DFT results

| crystal | symmetry | system | method | remark | result |
|---|---|---|---|---|---|
| c-BN | - | migration of the hafnium interstitial, path: the lowest for long-range travel, charge +4 | r²SCAN | a rival form or path lies close; not checked against measurements | Em(ΔV/V0 = -1.5%, hydrostatic strain) 4.390 eV; Em(ΔV/V0 = +1.5%, hydrostatic strain) 4.116 eV; minimum hopping barrier among orientations at ε_biaxial = -2% in the (001) plane 4.370 eV; minimum hopping barrier among orientations at ε_biaxial = +2% in the (001) plane 3.699 eV; activation energy for migration in the most favorable orientation, uniaxially stressed along [110] to -1% strain 4.175 eV; activation energy for migration in the most favorable orientation, uniaxially stressed along [110] to +1% strain 3.957 eV |
| beta-Ga₂O₃ (010) (clean surface) | - | surface Ga atom (bonded to 4 O, and to Cl of the adsorbate; 0.3 Å below the adsorbate-free surface's top heavy atom) beside reacted ZrCl4 (split into Cl3Zr (on Ga and O) and Cl (on Ga)), coverage 0.73 per nm² | r2SCAN ΔSCF on r2SCAN+rVV10 geometries | its lab check passed, but had no case like this; the surface is metastable, as it has a lower form; its calibration, in a metal, may not carry over; other products may be lower | Ga 2p3/2 BE (vs. E_vac of the adsorbate-free surface, one-point calibration to experiment) 1123.24 eV |
| amorphous HfO2 with 6.7 OH per nm² | - | recoil ejection of O from the surface, kick along the outward normal to the O atom, which has 3 O-Hf bonds to the surface and lies 3.17 Å below the highest atom, 1.19 nm² cell at 0 K, one trajectory after a recoil of 12.65 eV | r2SCAN molecular dynamics | a learned potential made the glass | O rise (t = 43.98 fs) 3.52 Å; O rise (t = 52.97 fs) 4.02 Å; O rise (t = 61.97 fs) 4.50 Å; O rise (t = 72.47 fs) 5.04 Å; O rise (t = 82.97 fs) 5.55 Å |
| Sr/Sn co-substituted wurtzite GaN with cation-site fractions of 4.17% Sr and 4.17% Sn | - | stress-free, one quasi-random Ga44Sr2Sn2N48 cell, uniform polarization reversal through the layered hexagonal structure | r²SCAN | not checked against measurements | polarization reversal barrier 461.0 meV per formula unit; energy of the switched state relative to the initial state, with the dopant sites unchanged 3.6 meV per formula unit; switched charge density along c divided by two (Ps) 129.1 μC/cm2 |
| amorphous HfO₂ film on amorphous SiO₂ | - | O atom (bonded to 2 Si at 1.65 to 1.72 Å and 1 Hf at 2.40 Å; 3.5 Å from the defect's centre; 1.5 Å into the amorphous SiO2 from the interface) at interstitial H (charge +1; 0.9 Å into the amorphous SiO2 from the interface) in a stack | PBEsol ΔSCF on HSE06 geometries | atoms' shifts narrowly missed their lab check; one small model of the interface | XPS binding-energy shift of O 1s from the same atom's defect-free value 0.60 eV; O 1s core-level shift in the initial-state approximation, with respect to the same atom in the absence of the defect 0.50 eV; core-hole screening contribution to the O 1s shift with respect to the same atom in the absence of the defect 0.10 eV |
| the aqueous cleavage of the Ti-N bond of TiF3-NH2 (a cluster model of the oxidised surface of a nitride of Ti) by H2O2 (keeping its O-O bond) | - | 3 further explicit waters, etchant at 1 mol/L, a path on which the metal first binds the new group | ωB97M-V/C-PCM//B3LYP-D4 | this method missed its lab check; no saddle was found, so a constrained structure stands in for it; includes the metal's uptake of water; the metal may hold too few waters | relative Gibbs energy of TS1 (Ti-O formation, 25 °C, separated reactants taken as zero) -71.9 kJ mol⁻¹ |
| CHOH adsorbed on the Mo(110) surface precovered with 2.7 × 10^14 N(CH₃)₂/cm² | - | 1.12 nm² cell | rev-vdW-DF2 | - | net charge of the adsorbed species by Bader analysis -0.83 e; adsorption-induced work function change -0.09 eV; highest-frequency harmonic mode of the adsorbate 3431 1/cm |
| Si₃N₄ | P31c | α-Si3N4-type structure, in shear on (11-20) along [0001], other stresses relaxed | r²SCAN | the indices depend on the axes' setting, which may be turned 180° about c from the usual one | volumetric strain at a shear strain of 21% -0.9 %; volumetric strain at a shear strain of 24.5% -1.3 %; volumetric strain at a shear strain of 28% -1.7 %; volumetric strain at a shear strain of 29.8% -2.1 %; volumetric strain at a shear strain of 30.6% -2.8 %; volumetric strain at a shear strain of 31.5% -2.8 % |
| an N dangling bond (backed by two Ga and one Al) with added F near the interface of Si3N4 on the polar faces of Al0.25Ga0.75N | - | 1.1 Å into the Al0.25Ga0.75N from interface 2, the N face, (000-1), of Al0.25Ga0.75N against Si3N4 | HSE | one site in one model; the site was built around H, so may be tight; a lower structure may be missing; the passivant doesn't stay bonded at the defect; the defect moves or rebonds away from this site; not checked against measurements | binding energy (positive if bound) relative to interstitial F 6.0 Å into the Al₀.₂₅Ga₀.₇₅N, Fermi level at the CBM of Al₀.₂₅Ga₀.₇₅N 0.85 eV |
| hydroxylated α-Al2O3(0001), with 15.3 bridging OH per nm², then modified (OH replaced by Cl: 0.7 per nm²) | - | recoil ejection of Cl from the surface, kick along the outward normal to the Cl atom, which has 1 Cl-Al bond to the surface and is outermost, 1.37 nm² cell at 0 K | HSE06 on r2SCAN geometries | not checked against measurements | E_removal (neutral Cl to infinite separation, unrelaxed) 5.17 eV |
| α-quartz SiO₂(0001) slab with a geminal hydroxyl coverage of 9.7 OH/nm² | - | ordered monolayer of the aminosilane C10H12F5NSi (O-H* + R-SiMe2(NMe2) → O-SiMe2R* + HNMe2, R = pentafluorophenyl), 3.25 molecules per nm², 2 per cell | r2SCAN+rVV10 on rev-vdW-DF2 geometries | not checked against measurements; includes a rearrangement of the surface | reaction energy per molecule relative to the uncoated surface and gas-phase molecules (negative = favorable) -0.36 eV |
| [CuF₄(H₂O)₂]⁻(aq) | - | octahedral, triplet | B3LYP-D4/C-PCM with 12 explicit outer waters | - | mean bond length ⟨Cu–F⟩ 1.925 Å; d_avg(Cu–OH₂) 2.021 Å; total number of HBs donated to the outer solvating waters 4; nHB accepted from outer-shell waters 7 |
| a single Pd adatom at an A step (with a square microfacet) of Rh(111) | - | - | transition-state theory on r2SCAN+rVV10 with PBEsol's prefactor | this method missed its lab check on barriers; the slab's magnetism may be an artefact | k_terrace per path for hopping (T = 25 °C) 7.1e+09 s⁻¹; k_terrace per path for hopping (T = 100 °C) 2.1e+10 s⁻¹; k_terrace per path for hopping (T = 250 °C) 7.4e+10 s⁻¹ |
| ordered Hf₀.₅Zr₀.₅O₂ | Cmmm | nitrogen interstitial | r²SCAN | this charge state isn't settled | QTAIM charge of the N atom with the defect in the -5 charge state -1.65 e |
| borophosphosilicate glass (Si₂₈B₆P₄O₇₅, B:P:Si = 3:2:14) | - | reaction Si-O + HCl → Si-Cl + H-O of one molecule with one Si-O bond, at one 1.62 Å bond picked for a low transition state, with the attacked Si bonded to 4 O, and the leaving O to 2 Si at an angle of 137° to the bond | rev-vdW-DF2 on r2SCAN+rVV10 geometries | the same calculation in r2SCAN+rVV10 missed its lab check on reaction energies; the glass is a bond-switching model | energy of the product minus that of the free molecule plus the empty glass 0.60 eV |
| Ge-Si hydrolysis step in acidic wet etching of SiGe (modeled by the Ge(OH)₃-SiH₃ cluster) with aqueous H₃O⁺ | - | 3 further explicit waters, etchant at 1 mol/L, dissociative path | ωB97M-V/SMD//B3LYP-D4 | this method missed its lab check; probably too high, as the hydronium must stay beside the bond | Eel(reactant complex) − Eel(separated reactants) -46.5 kJ mol⁻¹; electronic energy of the first transition state relative to the separated reactants (Ge-Si breaks and H transfer) 170.5 kJ/mol; electronic energy of the intermediate relative to the separated reactants (with the bond broken and nothing in its place) 108.2 kJ/mol; Eel(product complex) − Eel(separated reactants) -41.3 kJ mol⁻¹ |
| amorphous gallium zinc oxide with an atomic Ga:Zn ratio of 1:2 | - | Ga atom (bonded to 4 O; 3.99 Å from the defect) at interstitial H (charge +1; as a hydroxyl; nearest metals Zn at 2.2 Å, Ga at 2.5 Å, Zn at 2.5 Å, Zn at 2.9 Å and Ga at 3.0 Å) | LAK on r2SCAN geometries | such values missed their lab check; a learned potential made the glass | gallium-71 quadrupolar coupling C_Q -12.9 MHz |
| wurtzite InN | P63mc | Mo on In's site, charge +3, no free-carrier scattering, 1e20 defects/cm³, 300 K, relaxation-time approximation | r2SCAN + T-matrix and Boltzmann transport | this method missed its lab check on dopants that give free carriers; the defect's scattering is probably a little low; the change in the bonds probably reaches beyond the atoms calculated | vibrational frequency below which modes carry 50% of the phonon heat flux 1.5 THz; phonon MFP at 50% thermal conductivity accumulation 480 nm |
| hexagonal La2O3 | P-3m1 | Zr on La's site next to interstitial O, charge 0, spin 1/2, about Cs symmetry, nucleus: La with 7 O at 2.33 to 2.91 Å, 5.29 Å from the atom with the most spin | r2SCAN on HSE06 geometries | this charge is never the stable one; the isotropic part lacks core polarization | A_iso(¹³⁹La) -5.99 MHz; anisotropic ¹³⁹La hyperfine coupling constant b (A∥ = a + 2b) 0.44 MHz |
| amorphous gallium zinc oxide with an atomic Ga:Zn ratio of 1:1 | - | O atom (neighbours Ga at 1.83 Å (which has 4 O), Zn at 1.97 Å (4 O), Zn at 2.03 Å (5 O)), defect-free, quenched sample 8, rearranged to a lower form, 1 eV broadening, energy scale calibrated to ZnO's measured peak | LAK with a full core hole on r2SCAN geometries | not checked against measurements; a learned potential made the glass | peak absorption cross section at the oxygen K edge (1st peak out of 4) 0.94 Mb; oxygen K-edge photoabsorption cross section at peak 2 of 4 0.74 Mb; O K-edge absorption cross section at the 3rd of 4 peaks 0.74 Mb; oxygen K-edge X-ray absorption cross section at peak 4 of 4 0.64 Mb |
| hydroxylated wurtzite ZnO(0001) surface with 5.6 OH per nm² in bridge sites | - | Sn atom (in C4H13N2OSn; bonded to 2 N and O, and to 2 O of the surface) of the adsorbed product of the step O-Sn(NMe2)3* + H2O → O-Sn(NMe2)2(OH)* + HNMe2 (earlier: Sn(NMe2)4 binds at O-H and loses NMe2 as HNMe2), coverage 0.92 per nm² | HSE06 ΔSCF on r2SCAN+rVV10 geometries | its lab check passed, but had no case like this; the slab has an unscreened polarization field; the slab's own field lowers the top's lines by roughly 0.2 eV against the substrate's; its calibration, in a metal, may not carry over; the product may have lower forms | Sn 3d5/2 BE (vs. E_vac of the adsorbate-free surface, one-point calibration to experiment) 489.38 eV |
| AlN | P6₃mc | Na_i at the threading screw dislocation (b = c), Burgers vector [0001], line along [0001], lowest core structure found, one defect per 10.0 Å of line | r²SCAN | - | shortest interatomic distance to Na at the core in charge state -1 2.21 Å; q_Löwdin(Na) at the dislocation core, defect charge q = -1 0.83 e; core-centre distance of the minimum-energy site, charge -1 1.0 Å; Voronoi excess volume, before segregation, of its most favourable core site at charge -1 8.2 % |
| intact Si-O bond near the interface of nitrided SiO₂ on Si(001) | - | 0.9 Å into the amorphous SiO2 from interface 1, total charge 0, reaction: among the atoms of Si-O + HF, a step that breaks F-H and forms Si-F and O-H | RPBE | one path at one site in one model; a more direct path may be much lower; not checked against measurements | apparent reaction barrier measured from the isolated neutral site and gaseous HF 1.86 eV |
| Sb_Zn-doped MgZnO₂ (Pmc2_1, 3.12% of Zn sites, 6.6×10^20 cm^-3) | - | ordered alloy, periodic array of neutral dopants, at the undoped r2SCAN lattice, site symmetry m, no spin-orbit coupling | TASK on r2SCAN geometries | not checked against measurements; another form is close in energy, and other methods may prefer it | rigid-band Fermi level above the CBM of the pristine host at the same electron density 0.687 eV; density of states at EF with the host bands unperturbed and EF shifted to give the same electron concentration 1.6e+21 per eV per cm³ |